Computed values

PBEsol + Boltzmann transport with a constant mean free path gives cubic LaH$_2$ (crystal structure from r2SCAN) (remark: not checked against measurements) an orbital contribution to the transverse MR ratio (3-axis avg., B·λ = 100 T·nm) of 0.12 %, an orbital contribution to the transverse MR ratio (3-axis avg., B·λ = 1000 T·nm) of 9.0 %, a longitudinal orbital MR (three-axis average, field × mean free path = 100 T nm) of 0.030 % and a longitudinal orbital MR (three-axis average, field × mean free path = 1000 T nm) of 2.1 %.
HSE06 + Boltzmann transport with a constant mean free path gives Cu$_5$As$_2$ (copper arsenide) in Ibam, no. 72 (r2SCAN-relaxed structure, c < a < b) (remark: the same calculation in r2SCAN missed its lab check) an initial slope dρ_H/dB of the ordinary Hall resistivity for B ∥ a at 295 K (negative if electron-like) of 0.698 ×10⁻¹⁰ m³/C, an ordinary Hall coefficient R$_0$ at 295 K in a weak field parallel to b (negative for electron-like carriers) of 1.13 ×10⁻¹⁰ m³/C, a low-field ordinary Hall coeff. (295 K, B ∥ c, n-type negative) of 1.54 ×10⁻¹⁰ m³/C and an orientationally averaged weak-field ordinary Hall coefficient at 295 K of 1.12 ×10⁻¹⁰ m³/C.
r2SCAN+rVV10//rev-vdW-DF2 gives CH$_3$C(CH$_2$)OH* dissociation to CH$_3$C(CH)OH* + H* at the (111) surface of nickel (remark: not checked against measurements) a ΔE$_{rxn}$ (species adsorbed separately) of -0.15 eV.
scalar-relativistic PBE0 gives a free pair of neutral cesium and lanthanum atoms (lowest-energy state found, with respect to the isolated atoms) (remark: not checked against measurements) a potential energy of interaction with the atoms 0.35 Å apart of 10875.8 eV, a potential energy of interaction with the atoms 0.4 Å apart of 7493.6 eV, a potential energy of interaction with the atoms 0.45 Å apart of 5348.7 eV, a potential energy of interaction with the atoms 0.5 Å apart of 3819.9 eV, a potential energy of interaction with the atoms 0.6 Å apart of 2090.2 eV and a potential energy of interaction with the atoms 0.7 Å apart of 1273.8 eV.
r2SCAN-D4//ωB97X-D3(BJ) gives O atom loss from gaseous VOF$_2$ to form VF$_2$ (remark: not checked against measurements) a ΔE$_{diss}$(0 K) of 6.30 eV.
ωB97X-D3(BJ) predicts that the reactant complex of the gas-phase ligand exchange TiCl4 + SiH3N(CH3)2 → Ti(N(CH3)2)Cl3 + SiH3Cl (singlet) has a scissile Ti–Cl bond distance of 2.22 Å, a Mayer bond order for the titanium–chlorine bond that undergoes cleavage in the reaction of 1.05, a scissile Si–N bond distance of 1.80 Å, a Mayer bond order for the silicon–nitrogen bond that undergoes cleavage in the reaction of 0.83, a r(Ti–N) for the bond made in the reaction of 2.33 Å and a Mayer bond order of the Ti–N bond formed in the reaction of 0.37.
detailed balance with unit sticking on optB88-vdW//rev-vdW-DF2 predicts that HMe-amd adsorbed on Al-terminated θ-CuAl2(001) (HMe-amd: N,N'-dimethylacetamidine) (remark: the same calculation in rev-vdW-DF2 missed its lab check on binding energies) has a log10(k$_{des}$/s⁻¹) at 200 °C of -3.2, a log10(k$_{des}$/s⁻¹) at 300 °C of 0.8 and a log10(k$_{des}$/s⁻¹) at 400 °C of 3.6.
HSE06 on r2SCAN geometries gives an O atom (bonded to 1 In, 1 Ga and 1 Zn; 2.84 Å from the defect) at an O vacancy (charge +2; the missing O was bonded to 3 Ga; nearest metals Ga at 2.5 Å, Ga at 2.6 Å, Ga at 2.8 Å, Zn at 3.5 Å and Ga at 3.6 Å) in amorphous In-Ga-Zn-O (In:Ga:Zn = 1:2:1) (remark: such values missed their lab check; a learned potential made the glass; includes a lasting rearrangement of the glass) a C_Q(¹⁷O) of -4.68 MHz.
hybrid DFT (HSE06) gives monoclinic (P21/c) ZrO2 with uncompensated vacancies on 6.25% of the O sites (stress-free, Zr32O60 cell) (remark: not checked against measurements) a shortest pseudocubic lattice parameter of 5.143 Å, a length of the middle pseudocubic axis of 5.192 Å and a longest edge of the pseudocubic cell of 5.306 Å.
HSE06 on r2SCAN geometries gives As on O's site at the I2 stacking fault on (0001) in ZnO in P63mc (charge -1) (remark: not checked against measurements) a dopant segregation energy at the site closest to the fault plane, taken from the side of the polar fault with the lower dopant energy, negative values meaning segregation is favored of -0.083 eV.
rev-vdW-DF2 predicts that single W atom on freestanding pristine monolayer TaS$_2$ in the 1H phase (where the atom settles on the sheet) (remark: the same calculation in r2SCAN+rVV10 missed its lab check) has a magnitude of z relative to the sheet midplane of 2.00 Å.
HSE06 on r2SCAN geometries predicts that an O atom (bonded to 2 In, 1 Ga and 1 Zn; 2.71 Å from the defect) at an O vacancy holding two H (charge +2; as one H on metal and a hydroxyl; the missing O was bonded to 3 In and 1 Zn; nearest metals Zn at 1.9 Å, In at 2.1 Å, In at 2.2 Å, In at 2.4 Å and In at 3.6 Å) in amorphous In-Ga-Zn-O (In:Ga:Zn = 4:1:1) (remark: such values missed their lab check; a learned potential made the glass) has a C_Q(¹⁷O) of -2.19 MHz.
DFT (r2SCAN) predicts that Ge replacing Zr at the metal-centered coherent twin boundary (cations on the twin plane), (111), in ZrN (zirconium nitride) in Fm$\bar{3}$m, no. 225 (remark: not checked against measurements; the reference site may not be converged) has a segregation energy at the site closest to the fault plane (negative = bound) of -0.016 eV, an E$_{seg}$ at the most stable site near the fault, negative for binding of -0.105 eV and a change in fault energy per 1% of sites, estimated for a dilute random solid solution of -3.1 mJ/m².
rev-vdW-DF2 predicts that Al(CH3CH(CH2)CH3)2(CH2CHCH2) adsorbed on Al/Ir-terminated IrAl(110) (remark: a pose with a barely broken bond is lower; some starts fell apart, so it may be short-lived) has a zero-point energy change on adsorption (ΔZPE) of -0.11 eV, a net atoms-in-molecules (AIM) charge of the adsorbate of -0.12 e, an adsorbate-induced work function change, one adsorbate per 1.79 nm² of -0.57 eV and a largest harmonic frequency of the adsorbed species of 3045 1/cm.
r2SCAN on HSE06 geometries gives a P atom occupying a N lattice site in β-Si$_3$N$_4$ (charge +1, spin 1/2, on the N site with 3 Si at a mean 1.73 Å, about C3h symmetry, nucleus: Si with 4 N at 1.73 to 1.76 Å, 3.38 Å from the atom with the most spin, mean of 6 alike) (remark: this charge is never the stable one) a Voronoi spin population of the atom of 0.000 electrons.
LAK on r2SCAN geometries gives an In atom (bonded to 5 O at 2.09 to 2.24 Å) in non-crystalline InGaZnO$_4$ (defect-free, melt-quenched sample 2) (remark: such values missed their lab check, which had only other elements; a learned potential made the glass) a ¹¹⁵In NQCC (C_Q) of -185 MHz.
r2SCAN+rVV10 predicts that the H adatom on freestanding monolayer β-antimonene has a lowest-energy charge state for a mid-gap Fermi level of 0.00 e.
r2SCAN+rVV10 gives polar orthorhombic (Pca21) ZrO2 with Gd on 12.5% of the cation sites and compensating vacancies on 3.12% of the O sites ((111) film at 0% biaxial strain, one quasi-random Zr28Gd4O62 cell) (remark: a more distorted form of the stress-free polar phase is lower) a mass density ρ of 6.190 g/cm^3 and an effective polar phonon frequency of 279 1/cm.
transition-state theory on RPBE with PBEsol's prefactor predicts that a single Rh adatom at an A step (with a square microfacet), with Cu in every second site of its edge, of Rh(111) (remark: the same calculation in r2SCAN+rVV10 missed its lab check on barriers; the added element's arrangement is assumed) has an edge-diffusion jump rate per path along the base of the step at 25 °C of 0.83 s⁻¹, an edge-diffusion jump rate per path along the base of the step at 100 °C of 310 s⁻¹, an edge-diffusion jump rate per path along the base of the step at 250 °C of 260000 s⁻¹ and an edge-diffusion jump rate per path along the base of the step at 400 °C of 1.1e+07 s⁻¹.
r2SCAN ΔSCF on r2SCAN+rVV10 geometries gives a Cl atom (in Cl3Ga; bonded to Ga; one of 2 alike) of reacted GaCl3 (inserted into a surface Si-Si bond) on H–Si(100)(2×1) with one Si–H bond per dimer atom (0.85 nm⁻² coverage) (remark: its lab check passed, but had no case like this; other products may be lower) a Cl 2p3/2 BE (vs. E$_{vac}$ of the adsorbate-free surface, one-point calibration to experiment) of 203.11 eV.
transition-state theory on r2SCAN+rVV10 predicts that the reaction Si-CH3 + H2S → Si-SH + CH4 of one molecule with one Si-CH3 bond in a-SiCN:H with 39 at.% H (modeled as Si$_{36}$N$_{22}$C$_{28}$H$_{54}$) (for a single Si–C bond of 1.87 Å chosen as representative, the attacked Si having 1 H and 3 C nearest neighbours and the leaving C having 3 H and 1 Si, at 105°, 113° and 114° to the bond) (remark: not checked against measurements; the glass is a bond-switching model; may be several orders of magnitude too high; the highest of 2 saddles; no tunnelling or back reaction) has a log10(k/s⁻¹) at 25 °C, with the molecule already next to the bond of -25.0 and a base-10 logarithm of the per-bond reaction rate in s⁻¹ under equilibrium with the gas phase (p = 1 bar, T = 25 °C) of -28.6.
binary-encounter-Bethe (BEB) theory on Hartree-Fock orbitals with an ωB97M-V threshold gives gaseous ZnClBr (name: bromochlorozinc) (remark: not checked against measurements) an electron-impact total ionization cross section (TICS) at 12 eV of 0.250 Å², an electron-impact total ionization cross section (TICS) at 15 eV of 1.67 Å², an electron-impact total ionization cross section (TICS) at 20 eV of 4.11 Å², an electron-impact total ionization cross section (TICS) at 30 eV of 7.01 Å², an electron-impact total ionization cross section (TICS) at 50 eV of 9.27 Å² and an electron-impact total ionization cross section (TICS) at 70 eV of 9.63 Å².
rev-vdW-DF2 predicts that the reaction AlH* → Al* + H* on the Al/Rh-terminated RhAl(110) surface (remark: this method missed its lab check) has a forward barrier E$_a$,fwd, referenced to the adsorbed reactant of 0.34 eV.
DD-RSH-CAM predicts that Re on Si's site in 4H-SiC in P63mc (on the 2b site with 4 C neighbours at a mean 1.89 Å) (remark: spin-orbit coupling matters here, and is left out; less sure for a partly filled d or f shell; a charge may not be stable) has a (+2/+1) double donor level above the valence band of 0.26 eV and a (+2/+1) double donor level below the conduction band of 3.08 eV.
r2SCAN+rVV10 gives tetragonal (P42/nmc) Hf$_{0.5}$Zr$_{0.5}$O$_2$ co-doped with La on 6.25% and Sc on 6.25% of the cation sites, with compensating vacancies on 3.12% of the O sites (fully relaxed, single Hf$_{14}$Zr$_{14}$La$_2$Sc$_2$O$_{62}$ SQS) a mean Bader charge on La atoms of 2.15 e, a mean Bader charge on Hf atoms of 2.73 e, a mean Bader charge on Zr atoms of 2.69 e, a mean Bader charge on Sc atoms of 2.12 e and a mean Bader charge on O atoms of -1.36 e.
DFT (r2SCAN) predicts that C-substituted Pca2₁ Hf$_{0.5}$Zr$_{0.5}$O$_2$, 6.25% of cation sites (fully relaxed, one Hf$_{15}$Zr$_{15}$C$_2$O$_{64}$ special quasirandom structure (SQS), single-domain, x_1 along the long axis and x_3 along P, with P referenced to fluorite) (remark: not checked against measurements) has a C11 of 330 GPa, a C22 of 361 GPa, a C33 of 372 GPa, a C23 of 123 GPa, a C13 of 105 GPa and a C12 of 122 GPa.
optB88-vdW//rev-vdW-DF2 predicts that the dissociation of Al(N(CH$_3$)$_2$)(C$_2$H$_5$)* into Al(C$_2$H$_5$)* and N(CH$_3$)$_2$* on Al-terminated γ-TiAl(110) (remark: this method puts whole depositions too far uphill) has a ΔE$_{rxn}$ (species adsorbed separately) of 0.23 eV.
r2SCAN ΔSCF on r2SCAN+rVV10 geometries predicts that an O atom (bonded to C, and to Al of the surface; one of 2 alike) of intact adsorbed CoCp(CO)2 on clean α-Al$_2$O$_3$(0001) (0.73 nm⁻² coverage) (remark: not checked against measurements; less sure, as electrons probably drifted into a level that the hole pulls down) has a core-level O 1s binding-energy shift (relative to O bonded to C in gaseous CoCp(CO)2) of 0.80 eV and a final-state (screening) part of the O 1s shift (relative to O bonded to C in gaseous CoCp(CO)2) of -0.91 eV.
r2SCAN+rVV10 predicts that the antipolar Pbca phase of Hf$_{0.5}$Zr$_{0.5}$O$_2$ (in-plane cell vectors of the polar phase's (111) plane scaled by +3% biaxial strain, own orientation of lowest energy, one special quasi-random Hf$_{16}$Zr$_{16}$O$_{64}$ cell) has a V per cation of 34.51 Å³ and a mean in-plane stress (tensile positive) of 11.4 GPa.
rev-vdW-DF2 gives MoO$_2$I* dissociation to MoO$_2$* + I* at the (321) surface of molybdenum (remark: this method puts whole depositions too far uphill) a ΔE$_{rxn}$ (species adsorbed separately) of -0.94 eV.
r2SCAN+rVV10 predicts that AlMe2Cl adsorbed on bare cubic TaN(100), distorted (molecular adsorbate, areal density 0.65 nm⁻²) (remark: the thin slab distorts; the surface is metastable, as it has a lower form) has a net QTAIM charge of the adsorbate of 0.09 e and a ΔΦ of 0.08 eV.
r2SCAN on r2SCAN+rVV10 geometries predicts that a C atom (in C2H5Zn; bonded to 2 H, C and Zn) of the adsorbed product of the step ZnEt2 → ZnEt* + Et* on pristine ruthenium (0001) substrate (0.99 nm⁻² coverage) (remark: the product may have lower forms; a charge-transfer final state, so the main line may lie higher) has a Bader charge of C with the core hole (hole charge included) of -1.12 e and a change in adsorbate Bader electron population from the ground state to the core-hole state (overestimates electron transfer) of 0.67.